First-principles data

Compound	Space group	Case	Theory	Result
NbReSi$_4$	C2/m, #12	+1.6% (001) biaxial strain	PBE	volume 14.2 Å³/atom
Li$_8$CoO$_6$	P6$_3$cm, #185	uniaxially strained by +1% along [0001]	CHGNet 0.3.0 (machine-learned potential)	energy relative to the unstrained cell 0.222 meV/atom; uniaxial stress, positive in tension 0.734 GPa
Cs$_3$Cl$_2$Br	Immm, #71	uniaxially strained by -2.4% along [100]	PBE	calculated smallest direct gap 4.499 eV
Au$_2$PbS$_3$	Cc, #9	uniaxially strained by +0.5% along [010]	PBE	volume 35.1 Å³/atom